Simulation summary

## B1 calcium polonide, temperature: 300, bands: hse06, carriers: electrons, doping: 19
strained cells' levels (r2SCAN, without spin-orbit coupling) results
electron deformation potential: 3.1 eV